Calculated properties

Ta4VCrC4 (R-3m) by r2SCAN -> unit-cell edge length a 3.101 Å, lattice parameter c 43.01 Å